compound & system & functional & remark & electric quadrupole coupling constant C_Q of the O-17 nucleus [MHz] & quadrupolar asymmetry parameter η$_{Q}$ \\
\hline
a-InGaZnO$_{4}$ & O atom (bonded to 2 In and 1 Ga; to 2 In, 1 Ga and 1 Zn without the defect; 3.55 Å from the defect) at an O vacancy holding one H (charge -1; as H on metal; the missing O was bonded to 2 In and 1 Zn; nearest metals In at 1.9 Å, Zn at 2.2 Å, In at 2.2 Å, Ga at 3.3 Å and Ga at 3.6 Å) & r2SCAN & such values missed their lab check; a learned potential made the glass; it may ionize in a larger cell; metals trap two of the electrons, and in HSE06 such forms are almost never as stable as charge +1; includes a lasting rearrangement of the glass & 3.24 & 0.48 \\